Computed values

Q: What does r²SCAN on HSE06 geometries give for an Au substitutional on Si in β-Si3N4 (charge 0, spin 1/2, about C1 symmetry, nucleus: N with 2 Si at 1.73 to 1.74 Å and 1 Au at 2.05 Å, 3.05 Å from the atom with the most spin) (remark: the ground state is unsure; the sign means little, as η is near 1)?
A: The quadrupolar coupling constant C_Q for nitrogen-14 is 4.45 MHz.

Q: What does r²SCAN on HSE06 geometries give for interstitial B in BN [F-43m] (charge +2, spin 1/2, about C3v symmetry, nucleus: N with 4 B at 1.50 to 1.59 Å, 2.49 Å from the atom with the most spin, mean of 3 alike) (remark: this charge is never the stable one)?
A: The quadrupolar coupling constant C_Q for nitrogen-14 is 0.46 MHz and the spin density integrated over the atom's Voronoi cell is 0.023 electrons.

Task: estimate the r²SCAN on HSE06 geometries result for a Ga vacancy defect complexed with a N substitutional on O in beta-Ga2O3 (charge +3, spin 1/2, on the Ga site with 4 O at a mean 1.84 Å and the O site with 3 Ga at a mean 1.91 Å, about Cs symmetry, nucleus: N with 3 O at 1.32 to 1.33 Å, part of the defect and with the most spin).
Answer: quadrupolar coupling constant C_Q for nitrogen-14 -5.56 MHz and spin density integrated over the atom's Voronoi cell 0.467 electrons

Q: What does HSE06 give for P on N's site next to interstitial F in wurtzite GaN [P63mc] (charge 0, spin 1/2, about Cs symmetry, nucleus: N with 4 Ga at 1.93 to 1.98 Å, 3.19 Å from the atom with the most spin) (remark: this charge is never the stable one; the sign means little, as η is near 1)?
A: The quadrupolar coupling constant C_Q for nitrogen-14 is -0.38 MHz and the EFG asymmetry parameter η is 0.98.

Q: What does r²SCAN on HSE06 geometries give for a Si vacancy defect complexed with an O vacancy defect in sinoite (Si2N2O) (charge -1, spin 1/2, about C1 symmetry, nucleus: N with 3 Si at 1.71 to 1.76 Å, 2.66 Å from the atom with the most spin)?
A: The quadrupolar coupling constant C_Q for nitrogen-14 is -2.07 MHz and the spin density integrated over the atom's Voronoi cell is 0.044 electrons.

Task: estimate the r²SCAN on HSE06 geometries result for interstitial N in bixbyite In2O3 [Ia-3] (charge 0, spin 1/2, about C1 symmetry, nucleus: N with 1 O at 1.34 Å and 3 In at 2.13 to 2.40 Å, part of the defect and with the most spin).
Answer: quadrupolar coupling constant C_Q for nitrogen-14 -5.63 MHz and spin density integrated over the atom's Voronoi cell 0.541 electrons

Q: What does r²SCAN on HSE06 geometries give for Al on N's site in wurtzite AlN [P63mc] (charge +3, spin 1/2, about C1 symmetry, nucleus: N with 4 Al at 1.87 to 1.92 Å, 2.8 Å from the atom with the most spin) (remark: this charge is never the stable one)?
A: The quadrupolar coupling constant C_Q for nitrogen-14 is 0.43 MHz and the spin density integrated over the atom's Voronoi cell is 0.059 electrons.

Task: estimate the r²SCAN on HSE06 geometries result for a Mg vacancy defect complexed with a N substitutional on O in MgO (charge -2, spin 1/2, about C4v symmetry, nucleus: N with 5 Mg at 2.09 to 2.10 Å, part of the defect and with the most spin).
Answer: quadrupolar coupling constant C_Q for nitrogen-14 6.69 MHz and spin density integrated over the atom's Voronoi cell 0.836 electrons

Task: estimate the r²SCAN on HSE06 geometries result for Li on Zn's site next to N on O's site in InGaZnO4 [P2/m] (Ga and Zn ordered in rows, charge -1, spin 1/2, on the O site with 2 Ga and 2 Zn at a mean 2.03 Å, about Cs symmetry, nucleus: N with 2 Ga at 1.90 Å and 1 Zn at 1.96 Å, part of the defect and with the most spin).
Answer: quadrupolar coupling constant C_Q for nitrogen-14 4.14 MHz and spin density integrated over the atom's Voronoi cell 0.865 electrons

Q: What does r²SCAN on HSE06 geometries give for N on O's site in alpha-Al2O3 [R-3c] (charge 0, spin 1/2, about C2 symmetry, nucleus: N with 4 Al at 1.89 to 2.02 Å, part of the defect and with the most spin)?
A: The quadrupolar coupling constant C_Q for nitrogen-14 is 6.11 MHz and the spin density integrated over the atom's Voronoi cell is 0.803 electrons.